First-principles data

[GFN1-xTB (tight binding)] InGa3As4 (#160) (remark: without LO-TO splitting): highest Γ-point phonon frequency = 254 cm⁻¹
[SevenNet-0 (machine-learned potential)] Sr2H2O2ClBr (#156) (remark: without LO-TO splitting): highest Γ-point phonon frequency = 3654 cm⁻¹
[BEEF-vdW] Cs2AgAuTe2 (#187), -1% uniaxial strain along [0001] (remark: without LO-TO splitting): highest Γ-point phonon frequency = 115 cm⁻¹
[PET-MAD-S 1.6 (machine-learned potential)] CsTlHfF6 (P312) (remark: without LO-TO splitting): highest Γ-point phonon frequency = 567 cm⁻¹
[PET-MAD-S 1.6 (machine-learned potential)] IrCu3 (#25) (remark: without LO-TO splitting): highest Γ-point phonon frequency = 256 cm⁻¹
[SevenNet-0 (machine-learned potential)] B4Al3NP6 (R3m) (remark: without LO-TO splitting): highest Γ-point phonon frequency = 849 cm⁻¹
[r2SCAN+D3(BJ)] Cu2SbNS8 (C2) (remark: without LO-TO splitting): highest Γ-point phonon frequency = 680 cm⁻¹
[DFT-PBEsol] Sr2PdPtGe6 (Amm2) (remark: without LO-TO splitting): highest Γ-point phonon frequency = 242 cm⁻¹
[DFT-HSE06] TaHfMo2P4 (Pmm2) (remark: without LO-TO splitting): highest Γ-point phonon frequency = 438 cm⁻¹
[DFT-HSE06] LuMoO4F (#2) (remark: without LO-TO splitting): highest Γ-point phonon frequency = 1008 cm⁻¹
[DFT-PBEsol] Mg6LaTi (P4/mmm) (remark: not the ground state; without LO-TO splitting): highest Γ-point phonon frequency = 277 cm⁻¹
[DFT-PBEsol] CaMgNi4 (F-43m) (remark: without LO-TO splitting): highest Γ-point phonon frequency = 299 cm⁻¹